{"formula": "Y₃AlN", "sg": "Pm3̄m, no. 221", "case": "at the lattice parameters of Sc₃AlN", "xc": "DFT-PBEsol", "electronic density of states near the Fermi level (within about 0.2 eV) [states/eV per atom]": 0.304}
{"formula": "tricopper silicide", "sg": "Pm3̄m, no. 221", "case": "at the lattice parameters of Ni₃Si", "xc": "r²SCAN+rVV10", "electronic density of states near the Fermi level (within about 0.2 eV) [states/eV per atom]": 0.231, "average v_F [10⁵ m/s]": 10.80, "directionally averaged bare plasma frequency [eV]": 8.540, "mean ρ_0 × λ over crystal directions [10⁻¹⁶ Ω m²]": 7.631}
{"formula": "HfPtSe₂Te₂", "sg": "Pm, no. 6", "xc": "optB88-vdW", "electronic density of states near the Fermi level (within about 0.2 eV) [states/eV per atom]": 0.161}
{"formula": "Zr₂CdN", "sg": "Cmcm, no. 63", "xc": "hybrid DFT (HSE06)", "electronic density of states near the Fermi level (within about 0.2 eV) [states/eV per atom]": 0.359}
{"formula": "Ta₃CN₂", "sg": "P6̄2m, no. 189", "xc": "r²SCAN+D3(BJ)-ATM", "electronic density of states near the Fermi level (within about 0.2 eV) [states/eV per atom]": 0.455}
{"formula": "Hf₂SiN", "sg": "P6₃/mmc, no. 194", "xc": "TM", "electronic density of states near the Fermi level (within about 0.2 eV) [states/eV per atom]": 0.325}
{"formula": "CrB-type strontium monosilicide", "xc": "WC", "electronic density of states near the Fermi level (within about 0.2 eV) [states/eV per atom]": 0.384}
{"formula": "Ni2B", "sg": "I4/mcm", "case": "+2% biaxial strain in the (001) plane, other dimensions held", "xc": "optB88-vdW", "electronic density of states near the Fermi level (within about 0.2 eV) [states/eV per atom]": 0.660}
{"formula": "Zr₆C₂B", "sg": "P3̄1m, no. 162", "case": "at the lattice parameters of Zr₆C₂N", "xc": "hybrid DFT (HSE06)", "electronic density of states near the Fermi level (within about 0.2 eV) [states/eV per atom]": 0.445}
{"formula": "CaF2-type cobalt disilicide", "case": "ε_[111] = -1%, uniaxial", "xc": "hybrid DFT (HSE06)", "electronic density of states near the Fermi level (within about 0.2 eV) [states/eV per atom]": 0.258, "average v_F [10⁵ m/s]": 9.777, "energy relative to the unstrained structure [meV per atom]": 0.962, "uniaxial normal stress (compression negative) [GPa]": -2.655}
{"formula": "Cu₃SeF₂", "sg": "Immm, no. 71", "case": "at the lattice parameters of Ag₃SeF₂", "xc": "HISS", "remark": "doubtful: it relaxed to a cell whose proportions differ from the given one's by over 8%", "electronic density of states near the Fermi level (within about 0.2 eV) [states/eV per atom]": 0.159}
{"formula": "Ni7Zn", "sg": "Fm-3m", "xc": "optB88-vdW", "electronic density of states near the Fermi level (within about 0.2 eV) [states/eV per atom]": 1.298, "spin polarization near the Fermi level [%]": -64.36, "largest on-site spin moment [μB]": 0.448}
{"formula": "TaMoCo₂", "sg": "Pmmm, no. 47", "xc": "hybrid DFT (HSE06)", "electronic density of states near the Fermi level (within about 0.2 eV) [states/eV per atom]": 0.713}
{"formula": "AgTe₂S", "sg": "Cm, no. 8", "xc": "optB88-vdW", "electronic density of states near the Fermi level (within about 0.2 eV) [states/eV per atom]": 0.367, "average v_F [10⁵ m/s]": 4.681, "directionally averaged bare plasma frequency [eV]": 3.019, "mean ρ_0 × λ over crystal directions [10⁻¹⁶ Ω m²]": 29.23}
{"formula": "AgCu2SbTe4", "sg": "I-42m", "case": "+0.75% biaxial strain in the (110) plane", "xc": "PBEsol+D3", "electronic density of states near the Fermi level (within about 0.2 eV) [states/eV per atom]": 0.299}
{"formula": "Ag₅Al", "sg": "P4/mmm, no. 123", "case": "ε_[100] = +1.5%, uniaxial", "xc": "DFT (r2SCAN)", "electronic density of states near the Fermi level (within about 0.2 eV) [states/eV per atom]": 0.273, "energy relative to the unstrained structure [meV per atom]": 1.083, "uniaxial normal stress (compression negative) [GPa]": 0.788}
{"formula": "IrZnCuGa", "sg": "F4̄3m, no. 216", "xc": "hybrid DFT (HSE06)", "electronic density of states near the Fermi level (within about 0.2 eV) [states/eV per atom]": 0.313, "average v_F [10⁵ m/s]": 10.10}
{"formula": "Ti2PtCuAl2", "sg": "P-6m2", "xc": "hybrid DFT (HSE06)", "electronic density of states near the Fermi level (within about 0.2 eV) [states/eV per atom]": 0.560}
{"formula": "Co4CuAgAl2", "sg": "Cmmm", "xc": "hybrid DFT (HSE06)", "electronic density of states near the Fermi level (within about 0.2 eV) [states/eV per atom]": 0.195, "spin polarization near the Fermi level [%]": 37.21, "largest on-site spin moment [μB]": 1.973}
{"formula": "V2AsC", "sg": "P63/mmc", "xc": "DFT (r2SCAN)", "electronic density of states near the Fermi level (within about 0.2 eV) [states/eV per atom]": 0.549}
{"formula": "MgRuAl", "sg": "Pmmm, no. 47", "xc": "DFT-PBEsol", "electronic density of states near the Fermi level (within about 0.2 eV) [states/eV per atom]": 0.547, "average v_F [10⁵ m/s]": 4.776, "spin polarization near the Fermi level [%]": -4.17, "Hill-averaged shear modulus G_H [GPa]": 51.53, "VRH Young's modulus [GPa]": 132.7, "largest on-site spin moment [μB]": 0.183}
{"formula": "ZnMgPtSb", "sg": "F-43m", "xc": "N12-SX", "electronic density of states near the Fermi level (within about 0.2 eV) [states/eV per atom]": 0.403, "average v_F [10⁵ m/s]": 9.392}
{"formula": "Zr₄RhCu", "sg": "Cmmm, no. 65", "xc": "DFT-PBEsol", "electronic density of states near the Fermi level (within about 0.2 eV) [states/eV per atom]": 0.550, "Hill-averaged shear modulus G_H [GPa]": 52.83, "VRH Young's modulus [GPa]": 140.2, "Poisson's ratio (Voigt–Reuss–Hill average)": 0.327, "speed of sound (longitudinal, polycrystalline) [km/s]": 5.117, "polycrystalline transverse sound velocity [km/s]": 2.593}
{"formula": "D022-TiGa₃", "xc": "DFT (r2SCAN)", "electronic density of states near the Fermi level (within about 0.2 eV) [states/eV per atom]": 0.336, "average v_F [10⁵ m/s]": 5.993}